First-principles data

PBEsol on HSE06 geometries run on α-Al2O3 in R-3c, interstitial Ni, charge +3, spin 1/2, about Ci symmetry, nucleus: Al with 6 O at 1.80 to 1.98 Å and 1 Ni at 2.28 Å, 2.28 Å from the atom with the most spin, mean of 2 alike finished: ²⁷Al quadrupolar coupling constant = -1.41 MHz, net spin within the atom's Voronoi cell = -0.002 electrons
DFT-HSE06 run on wurtzite AlN, Zr_Al-V_N complex, charge 0, spin 1, about Cs symmetry, nucleus: Al with 3 N at 1.90 to 1.92 Å, 2.93 Å from the atom with the most spin, mean of 2 alike finished: ²⁷Al quadrupolar coupling constant = 3.80 MHz, asymmetry of the EFG tensor = 0.86, net spin within the atom's Voronoi cell = 0.200 electrons, site-projected net spin of s character (PAW sphere) = 0.018 electrons, p-projected spin magnetization within the atom's PAW sphere = 0.035 electrons, d-projected spin magnetization within the atom's PAW sphere = 0.010 electrons